Compound  Symmetry  Case  Theory  Remark  Result
Rb2CuAuO4  Amm2  -  HSE  doubtful: two programs disagree under PBEsol  calculated Eg 2.38 eV
Ba2CuO2IBr  I4mm  -  PBEsol+DMFT  -  largest screened d-shell local moment in the paramagnetic phase 0.838 μ_B; instantaneous d-shell moment (maximum over sites) 0.934 μ_B
anatase-type zirconia  I41/amd  (110) surface plane, thickness t = 4.2 Å  r²SCAN  -  mean distance to the closest neighbouring atom 1.973 Å; film thickness measured between the outermost atomic centers 2.930 Å; minimum atomic pair distance r_min 1.936 Å
W2Mo3S6Se4  Cm  neutral Mo vacancy (site 1 of 3), 30-atom cell, from the pure elements  r2SCAN+D3(BJ)  -  E_f 6.59 eV
discandium carbide  P-3m1  (11-20) surface plane, thickness t = 6.6 Å  GGA-PBEsol  -  DOS near EF (about ±0.2 eV) 0.718 states/eV per atom
Ti6VRh5  Cmmm  (010) surface, 19.3 Å film  GGA-PBEsol  -  surface formation energy 2.06 J/m^2
Pt2AuZn6  C2/m  -  r2SCAN+SOC  doubtful: it includes the strain energy of another functional's geometry  ΔEf -0.35 eV per atom
MoRu2Al  P4/mmm  (110) surface, 8.4 Å film  DFT-LDA  -  E_vac − EF 5.04 eV
NbRh3  Pm-3m  -  revTPSS  -  DOS near EF (about ±0.4 eV) 0.610 states/eV per atom
Y2Cu4AlGa3  Amm2  -  PET-OMAD-S (machine-learned potential)  -  volume 16.7 A^3/atom
Hf3ZrO8  C2/m  vanadium on the Hf site (site 1 of 2), 1 out of 12  DD-r2SCANH  -  calculated maximum gap around the Fermi energy 4.120 eV; calculated highest occupied to lowest unoccupied eigenvalue gap 4.120 eV; total spin moment ms of the cell 1 μ_B; maximum local spin moment 0.893 μ_B
YCuS2  P212121  (001) surface plane, thickness t = 6.2 Å  HISS  -  calculated minimum direct band gap 3.221 eV
TaNb2MoS8  Pmm2  neutral Nb monovacancy (site 1 of 2), relative to the pure elements, supercell of 24 atoms  HSE06+D3(BJ)  doubtful: it includes the strain energy of another functional's geometry  E_f 6.80 eV
La2Ir4CuP3  P-4m2  Lu on the La site, 1 out of 6  r²SCAN  -  DOS near EF (about ±0.4 eV) 0.359 states/eV per atom
Pd4Au  Immm  neutral Pd monovacancy (next to 1 Au and 11 Pd), supercell of 35 atoms  r²SCAN  -  average outward movement of the atoms coordinating the defect site -0.048 Å; maximum host-atom displacement Δr_max 0.087 Å
ScTaGa  P4/nmm  -  r²SCAN  -  ΔEf -0.46 eV per atom